Simulation summary

Task: estimate the r2SCAN result for MoNi₂Si₂ (P4/mbm).
Answer: unscreened Drude plasma frequency ħω_p 2.83 eV, lowest principal unscreened plasma frequency 2.18 eV, lowest plasmon energy 21.78 eV, solar absorptance at zero transmittance 50 %, luminous transmittance of a 10 nm thick film 22 % and hyperbolic window width 0.00 eV

Q: What does r2SCAN give for BaO₈P₂Pa (C2/c)?
A: The per-atom electron population of the occupied P(3p) states is 1.0, the centroid of the occupied P 3p PDOS (E_VBM = 0) is -8.25 eV, the per-atom electron population of the occupied O(2p) states is 4.9 and the centroid of the occupied O 2p PDOS (E_VBM = 0) is -5.85 eV.